formula; symmetry; method; result
monoclinic Ba2Zn4Ga; #11; r²SCAN; "CIELAB lightness L* 78; a* coordinate in CIELAB color space 2; CIELAB b* 1; CIELAB chroma C* 2"
monoclinic Ag2TeSeS2; #9; r²SCAN+rVV10; E_form -0.1 eV per atom
cubic Ba3CaNi; #221; r²SCAN; compression modulus 16 GPa
orthorhombic Y6Pt2Al; #71; r²SCAN; "hyperbolic bandwidth 0.00 eV; average imaginary part of the interband relative permittivity (800–2500 nm) 39"
Ca6Zn2Sn; Immm; r²SCAN; "Ca 3d partial density of states at the Fermi level per eV per Ca atom 0.44; Zn 3d partial density of states at the Fermi level per eV per Zn atom 0.004; Sn 5s partial density of states at the Fermi level per eV per Sn atom 0.008; Sn 5p partial density of states at the Fermi level per eV per Sn atom 0.15"
monoclinic NpBr3·6H2O; #13; r²SCAN+rVV10; E_form -1.3 eV per atom
La2Ag5Zn3; Ibam; r²SCAN; ρλ product along the least favorable axis 24.8 ×10⁻¹⁶ Ω m²
Sc3Al5; Cmcm; r²SCAN; "hyperbolic bandwidth 0.00 eV; average imaginary part of the interband relative permittivity (800–2500 nm) 38"
trigonal Ba3NiRuSbO9; #164; r²SCAN+U shifted to the HSE06 gap; "long-wavelength refractive index 2.14; ε_inf 4.59; n(589 nm) 2.24; zero-frequency electronic birefringence Δn(0) 0.032; birefringence value (Δn) at λ = 589 nm 0.049; threshold energy for direct absorption of 1 per micrometer 2.85 eV"
PtBi5; Cm; r²SCAN+rVV10; "mean net atomic charge of Pt from Bader analysis -0.92 e; mean net atomic charge of Bi from Bader analysis 0.18 e"
tetragonal LaCu2SbAs; #129; r²SCAN; "ε″ (interband, 3 eV) 15; ε″ (interband, 5 eV) 7.4"
tetragonal LaY5Au4; #123; r²SCAN; "average Bader volume per La atom 40.3 Å³; average Bader volume per Y atom 18.0 Å³; average Bader volume per Au atom 31.6 Å³"